Simulation summary

formula	symmetry	case	method	electronic density of states near the Fermi level (within about 0.2 eV) [states/eV per atom]
Ta2ZrV2N5	P3m1	on the lattice of Ta2NbV2N5	WC	0.247